{"formula": "interstitial O2 molecule in amorphous In-Ga-Zn oxide (In:Ga:Zn = 3:2:1)", "xc": "HSE06 (relaxed in HSE06)", "remark": "a learned potential made the glass; not checked against measurements, and a related check on crystals missed", "standard deviation over sites beside voids of the effective correlation energy U [eV]": 0.44}